Computed values

We ran r²SCAN on V3TcMn2 (space group Cmmm, #65) and found that its net spin moment is 0.05 μB/atom. When NaScHf2S6 (space group C2/m, #12) is calculated with r²SCAN, the net spin moment is 0.00 μB/atom. We ran r2SCAN+rVV10 on Hf2B3Sb (space group P-3m1, #164) and found that its net spin moment is 0.00 μB/atom. When BaAc2SbTe2 (space group P-3m1, #164) is calculated with r2SCAN+rVV10, the net spin moment is 0.00 μB/atom. When Ga3MoTe5 (space group P312, #149) is calculated with r2SCAN+rVV10, the net spin moment is 0.00 μB/atom. We ran r²SCAN on Zr4W5Mo3 (space group R-3m) and found that its net spin moment is 0.00 μB/atom. We ran r²SCAN on Sr3CaHfO6 (space group R-3c, #167) and found that its net spin moment is 0.00 μB/atom. When Zr6Au3C4 (space group R-3m, #166) is calculated with r²SCAN, the net spin moment is 0.00 μB/atom.